Crystal	System	Theory	Remark	Result
gallium vacancy in the vicinity of the interface between a pseudomorphic Al0.25Ga0.75N layer and GaN(0001)	3.6 Å into GaN from interface 1, Ga-face GaN (0001) / Al0.25Ga0.75N, 4-fold N coordination	TASK	one site in one model; the defect moves or rebonds away from this site; includes a wider rearrangement of the stack; the same calculation in HSE06 missed its lab check	effective correlation energy U (charge +3) 1.27 eV
In vacancy near the interface of pseudomorphic In0.5Ga0.5As on InP(001)	interface 1, 2.2 Å into In0.5Ga0.5As, 4×As coordination	DFT-r2SCAN	one site in one model; the defect moves or rebonds away from this site; the same calculation in HSE06 missed its lab check	effective correlation energy U (charge +2) -0.45 eV
vacancy on the C site near the SiO2-on-4H-SiC(1-100) interface	4H-SiC, 0.2 Å in from interface 1, bonding 1 O + 3 Si	DFT-HSE06	one site in one model; the defect moves or rebonds away from this site; its rebonding leaves an atom further out short of a bond; not converged with the cell's size; this method missed its lab check	effective correlation energy U (charge -1) -0.05 eV
V_N near the interfaces of SiO2 on polar-terminated Al0.25Ga0.75N	5.9-Å depth in Al0.25Ga0.75N relative to interface 2, (000-1) (N-polar) Al0.25Ga0.75N face adjoining SiO2, bonded to 2 Al plus 2 Ga atoms	DFT-HSE06	one site in one model; this method missed its lab check	effective correlation energy U (charge 0) 0.16 eV
a Si vacancy near the interface of Al2O3 on Si(001)	3.0 Å into the Si from interface 2, the lower (001) face of Si against Al2O3, at a site bonded to 4 Si	HISS	one site in one model; includes a wider rearrangement of the stack; not converged with the cell's size; an unsure charge correction; the same calculation in HSE06 missed its lab check	effective correlation energy U (charge -3) -0.17 eV
Ga_Al substitutional defect near the Al2O3/GaN(0001) interface	Ga-face (0001) GaN/a-Al2O3 interface 1, site 4.8 Å into the Al2O3, bonded to 4 O	DFT-HSE06	one site in one model; this method missed its lab check	effective correlation energy U (charge -1) -0.94 eV
an O vacancy near the interface of amorphous Al2O3 on monolayer WSe2	1.7 Å into the amorphous Al2O3 from interface 1, at a site bonded to 3 Al	HISS	one site in one model; not converged with the cell's size; a lower structure may be missing; the same calculation in HSE06 missed its lab check	effective correlation energy U (charge +1) -0.57 eV
interstitial H near the interface of pseudomorphic Al0.25Ga0.75As on GaAs(001)	5.7 Å into the GaAs from interface 1, bonded to 1 As + 1 Ga at charge +1, bonded to 1 Ga at charge -1	DFT-r2SCAN	one site in one model; its depth differs with its charge; the same calculation in HSE06 missed its lab check	effective correlation energy U (charge 0) -0.73 eV
O_i defect in amorphous In-Ga-Zn oxide, cation ratio In:Ga:Zn = 3:1:2	where the defect of charge 0 is a peroxide species, first O coordinated to Zn at 1.99 Å and In at 2.29 and 2.36 Å, second to In at 2.15 and 2.48 Å	DD-PBE0	a learned potential made the glass; not checked against measurements, and a related check on crystals missed; a single hole may be bound too weakly; one site in one model	effective correlation energy U -0.57 eV
interstitial O near the interface of HfO2/SiO2 on Si(110)	1.6 Å into the amorphous HfO2 from interface 3, the second interface of SiO2 with HfO2, bonded to 2 Hf + 1 O at charge 0, bonded to 3 Hf at charge -2	HISS	one site in one model; the defect moves or rebonds away from this site; its depth differs with its charge; the same calculation in HSE06 missed its lab check	effective correlation energy U (charge -1) -1.01 eV
interstitial H atom in the vicinity of the a-Al2O3/a-Si3N4 interface	site in a-Si3N4 at 1.1 Å from interface no. 2, bound to 1 O in the +1 state and to 1 Al plus 1 Si in the -1 state	TASK	one site in one model; its depth differs with its charge; the same calculation in HSE06 missed its lab check	effective correlation energy U (charge 0) -0.96 eV
near-interfacial V_O in an amorphous HfO2/Al2O3 bilayer, both layers amorphous	d = 0.1 Å from interface 1 into a-Al2O3, first shell 1 Al / 2 Hf	HISS	one site in one model; the same calculation in HSE06 missed its lab check	effective correlation energy U (charge -1) 0.78 eV
near-interface Cu_Ga in an a-Al2O3/a-InGa3Zn2O8 stack	distance to interface 1 = 0.4 Å, in a-InGa3Zn2O8, O coordination number 4	TASK	one site in one model; not converged with the cell's size	effective correlation energy U (charge -1) 1.48 eV
vacant O site near the interface of the Hf0.5Zr0.5O2/SiO2 stack on the (001) face of Si	d = 0.9 Å into a-SiO2 from the first SiO2/Hf0.5Zr0.5O2 interface (interface 2), site bonded to 1×Si + 1×Zr	HISS	one site in one model; includes a wider rearrangement of the stack; the same calculation in HSE06 missed its lab check	effective correlation energy U (charge +1) -3.68 eV
near-interface carbon interstitial in Al2O3/4H-SiC(0001)	a-Al2O3 on 4H-SiC(000-1), C face, interface 2, 4.0 Å into the Al2O3, neighbours 1 Al, 2 O at q = +2, 5 Al at q = -4	HISS	one site in one model; includes a wider rearrangement of the stack; not converged with the cell's size; the same calculation in HSE06 missed its lab check	effective correlation energy U (charge +1) -0.47 eV
V_O near the a-Al2O3/1L-MoS2 interface	distance to interface 1 = 4.4 Å, in a-Al2O3, Al coordination number 3	TASK	one site in one model; includes a wider rearrangement of the stack; not converged with the cell's size; a lower structure may be missing; the same calculation in HSE06 missed its lab check	effective correlation energy U (charge +1) -0.10 eV
vacant oxygen site near the boundary between (11-20)-oriented ZnO and its amorphous Al2O3 overlayer	distance to interface 2 = 2.3 Å, in a-Al2O3, Al coordination number 3	DFT-HSE06	one site in one model; a nearby site is lower; a lower state of another sort isn't counted; not converged with the cell's size; a lower structure may be missing; this method missed its lab check	effective correlation energy U (charge +1) 0.81 eV
interstitial Ga near the interface of amorphous HfO2 on amorphous InGaZn4O7	0.1 Å into the amorphous HfO2 from interface 2, bonded to 5 O at charge +3, bonded to 5 O at charge +1	HISS	one site in one model; the same calculation in HSE06 missed its lab check	effective correlation energy U (charge +2) -1.99 eV
interstitial O near the interface of SiO2 on Si0.5Ge0.5(001) strained to Si	0.1 Å into the Si0.5Ge0.5 from interface 1, bonded to 2 Si at charge 0, bonded to 2 Si at charge -2	DFT-HSE06	one site in one model; its rebonding leaves an atom further out short of a bond; this method missed its lab check	effective correlation energy U (charge -1) -2.69 eV
V_Ge near the GeO2/Ge(001) interface	d = 3.5 Å into Ge from interface 1, 4 bonded Ge neighbours	TASK	one site in one model; a nearby site is lower; a lower state of another sort isn't counted; not converged with the cell's size; the same calculation in HSE06 missed its lab check	effective correlation energy U (charge 0) 0.16 eV; effective correlation energy U (charge -1) 0.53 eV; effective correlation energy U (charge -2) 0.48 eV
near-interface N_O in an a-HfO2/a-InGa3Zn2O8 stack	distance to interface 1 = 5.5 Å, in a-HfO2, Hf coordination number 4	DFT-r2SCAN	one site in one model; includes a wider rearrangement of the stack; the same calculation in HSE06 missed its lab check	effective correlation energy U (charge +2) 0.82 eV; effective correlation energy U (charge +1) -0.62 eV; effective correlation energy U (charge 0) 0.21 eV
As vacancy close to the In0.5Ga0.5As(110)/Al2O3 interface	at 3.1 Å into In0.5Ga0.5As off interface 1, the In0.5Ga0.5As (110) upper face bordering Al2O3, with bonds to 2 Ga and 2 In	TASK	one site in one model; not converged with the cell's size; the same calculation in HSE06 missed its lab check	effective correlation energy U (charge +2) -0.76 eV
V_Ge near the SiO2/Ge(001) interface	0.8 Å into the Ge from interface 1, at a site bonded to 2 Ge + 2 O	TASK	one site in one model; a nearby site is lower; a lower state of another sort isn't counted; includes a wider rearrangement of the stack; the carrier is trapped on other atoms nearby; not converged with the cell's size; the same calculation in HSE06 missed its lab check	effective correlation energy U (charge -1) 0.42 eV
gallium vacancy in the vicinity of the interface between a pseudomorphic Al0.5Ga0.5N layer and GaN(0001)	Al0.5Ga0.5N side of interface 2, which is the N-polar (000-1) face of GaN, 3.5 Å in, 4 N nearest neighbours	DFT-r2SCAN	one site in one model; the same calculation in HSE06 missed its lab check	effective correlation energy U (charge -1) 0.44 eV; effective correlation energy U (charge -2) 0.34 eV